DFT results

amorphous In-Ga-Zn-O (In:Ga:Zn = 1:3:2), O atom (bonded to 2 Ga and 1 Zn at 1.84 to 1.96 Å), defect-free, quenched sample 4 / HSE06 on r²SCAN geometries (remark: such values missed their lab check; a learned potential made the glass) / oxygen-17 quadrupolar coupling C_Q: 5.87 MHz
single absorbed water molecule in amorphous InGaZnO$_{4}$ (as H2O or 2 OH), at a site beside a void where it rests at charge 0 as two hydroxyls, with O bonded to Zn at 1.92 Å, In at 2.11 Å, Zn at 2.24 Å, and O bonded to Ga at 1.96 Å, Zn at 2.17 Å, Ga at 2.20 Å, Fermi level at the conduction band minimum, against water vapour / hybrid DFT (HSE06) (remark: a learned potential made the glass; not checked against measurements, and a related check on crystals missed; without dispersion; one site in one model) / energy of formation for charge state 0: -0.86 eV